| Formula | Space group | System | Method | Calculated minimum direct energy gap [eV] | experiment |
|---|---|---|---|---|---|
| Ca4Al6WO16 | I-43m | - | vdW-DF3-opt2 | 3.86 | - |
| B4C | Cm | on the r2SCAN structure | G0W0 from HSE06 | 4.56 | B4C (R-3m): band gap 2.09 eV (optical measurements) |